DFT results

Crystal; Case; Method; Remark; log10(net TOF / s⁻¹) at 250 °C, without competing reactions; log10(net TOF / s⁻¹) at 400 °C, without competing reactions; log10(net TOF / s⁻¹) at 550 °C, without competing reactions
amorphous Al2O3 with 7.2 OH per nm²; "reaction O-H* + WF6 → O-WF5* + HF at a full inhibitor layer of aniline (bound by aniline + OH* → C6H6N* + H2O; 4.5 per nm²), 1.11 nm² cell, gas at 10 Pa"; transition-state theory on HSE06-D3(BJ)//r2SCAN+rVV10; "not checked against measurements; a higher saddle may lie on the way; an unconfirmed saddle; one patch of a glass that a learned potential made; the slab has a lower form; with estimated vibrations"; -24.6; -19.3; -15.9